DFT results

With r2SCAN meta-GGA, we obtain for CZSiS (Cu2ZnSiS4) (Pmn21, no. 31) a mean onsite force constant of the copper atoms of 69 N/m, a mean onsite force constant of the zinc atoms of 102 N/m, a mean onsite force constant of the silicon atoms of 281 N/m and a mean onsite force constant of the sulfur atoms of 176 N/m.
With r2SCAN meta-GGA, we obtain for Sr2Cu3O4Br2 (I4/mmm, no. 139) a mean onsite force constant of the strontium atoms of 91 N/m, a mean onsite force constant of the copper atoms of 229 N/m, a mean onsite force constant of the oxygen atoms of 163 N/m and a mean onsite force constant of the bromine atoms of 44 N/m.
With r2SCAN+rVV10, we obtain for ordered Hf0.5Zr0.5S3 (Pm, no. 6) a mean onsite force constant of the hafnium atoms of 233 N/m, a mean onsite force constant of the zirconium atoms of 246 N/m and a mean onsite force constant of the sulfur atoms of 155 N/m.
With r2SCAN+rVV10, we obtain for BiScTe3 (R3m, no. 160) a mean onsite force constant of the bismuth atoms of 87 N/m, a mean onsite force constant of the scandium atoms of 91 N/m and a mean onsite force constant of the tellurium atoms of 79 N/m.